We ran DFT-HSE06 on a Ta_Hf-Mg_Hf pair in ordered Hf0.5Zr0.5O2 (space group Pc) (polar orthorhombic phase, Hf and Zr in alternate (001) planes, charge 0, spin 1/2, about C1 symmetry, nucleus: Hf with 7 O at 2.02 to 2.27 Å, 2.27 Å from the atom with the most spin) (remark: the isotropic part lacks core polarization) and found that its ¹⁷⁷Hf principal hyperfine coupling constant (smallest in magnitude) is -14.0 MHz, its intermediate-magnitude principal value of the ¹⁷⁷Hf hyperfine tensor is -14.9 MHz and its ¹⁷⁷Hf HFC principal value A_ii (greatest in magnitude) is -16.9 MHz.